Simulation summary

Formula & Space group & Case & Method & Result \\
\hline
rhombohedral Bi2Se3 & R-3m, #166 & Er substituting for Bi & r2SCAN+rVV10 & Bader charge of the Er atom (defect charge 0) 1.87 e \\
ferroelectric LiTaO3 & R3c & Er on Ta's site & r2SCAN & Bader charge of the Er atom (defect charge +2) 2.20 e; Bader charge of the Er atom (defect charge -2) 2.20 e \\